Simulation summary

Task: estimate the HSE06 result for B on Si's site next to B on Si's site in 3C-SiC in F-43m (in its lowest form at each charge) (remark: the pair may not be bound; a charge isn't stable at this strain; not checked against measurements).
Answer: (-1/-2) transition level above the valence band maximum under -2% biaxial (001) in-plane strain, for the lowest-energy orientation 1.070 eV